LAK run on K2La2BiSb in Imm2, No. 44, 1:1 superlattice (remark: doubtful: it includes the strain energy of another functional's geometry) finished: formation enthalpy = -0.57 eV atom⁻¹
r2SCAN run on Ag2CoSn in Pm, No. 6 (remark: doubtful: it includes the strain energy of another functional's geometry) finished: formation enthalpy = 0.24 eV atom⁻¹
PBE run on CdZnO2 in Pmc2_1, No. 26 (remark: doubtful: it includes the strain energy of another functional's geometry) finished: formation enthalpy = -1.15 eV atom⁻¹
PBEsol run on AuCu3-type ThSn3 finished: formation enthalpy = -0.52 eV atom⁻¹
WC run on Ti2AgCu in P4mm, No. 99 (remark: doubtful: it includes the strain energy of another functional's geometry) finished: formation enthalpy = -0.09 eV atom⁻¹
PET-OMat-S+D3(BJ) (machine-learned potential) run on In3GaTeSeS2 in P3m1, No. 156, 1:1 superlattice finished: formation enthalpy = -0.49 eV atom⁻¹
MACE-MPA-0 (machine-learned potential) run on WMoCo6 in P-6m2 finished: formation enthalpy = -0.06 eV atom⁻¹
MACE-MPA-0 (machine-learned potential) run on CdHg2Zn3Se6 in Cm, No. 8 finished: formation enthalpy = -0.51 eV atom⁻¹
MACE-MPA-0 (machine-learned potential) run on Co2GeSi in P2_1/m, No. 11 finished: formation enthalpy = -0.38 eV atom⁻¹
rev-vdW-DF2 run on Sn4SSe3 in Pm, No. 6 finished: formation enthalpy = -0.50 eV atom⁻¹
r2SCAN run on Pd2CoNiGe2Si2 in Pm, 2 + 2 superlattice (remark: doubtful: it includes the strain energy of another functional's geometry) finished: formation enthalpy = -0.32 eV atom⁻¹
PBE+D3(BJ) run on VSnSe2S2 in P2/m, No. 10, 2:2 superlattice finished: formation enthalpy = -0.54 eV atom⁻¹
PBEsol run on AgCuSn in I4/mmm, No. 139 finished: formation enthalpy = 0.01 eV atom⁻¹
SevenNet-l3i5 (machine-learned potential) run on Ba2TiSnO6 in P4/mmm, No. 123 finished: formation enthalpy = -2.63 eV atom⁻¹
LAK run on K2TlInO2Se2 in Pmm2, No. 25, 2:2 superlattice (remark: doubtful: it includes the strain energy of another functional's geometry) finished: formation enthalpy = -1.05 eV atom⁻¹
PBEsol run on Ti4CN3 in Cmmm, No. 65 finished: formation enthalpy = -1.72 eV atom⁻¹
PBEsol run on TaNbN2 in Pmm2, No. 25 finished: formation enthalpy = -1.37 eV atom⁻¹
PBEsol run on LaScAl2O6 in P4/mmm, No. 123, 2:2 superlattice finished: formation enthalpy = -3.21 eV atom⁻¹
LDA run on PbSi2Ge3 in Imm2 finished: formation enthalpy = 0.11 eV atom⁻¹
PBE run on InAlAsSb in Pmm2 finished: formation enthalpy = -0.21 eV atom⁻¹
PBEsol run on MgGeAsP in I212121, 1 + 1 superlattice finished: formation enthalpy = -0.26 eV atom⁻¹
r2SCAN run on TlPbI3 (thallium lead iodide) in Cmcm, No. 63 finished: formation enthalpy = -0.91 eV atom⁻¹
rev-vdW-DF2 run on Lu2Au2SnGe in P3m1, No. 156, 1:1 superlattice finished: formation enthalpy = -0.74 eV atom⁻¹
PBE run on FeZnSb2 in P-3m1, No. 164 (remark: doubtful: it includes the strain energy of another functional's geometry) finished: formation enthalpy = 0.05 eV atom⁻¹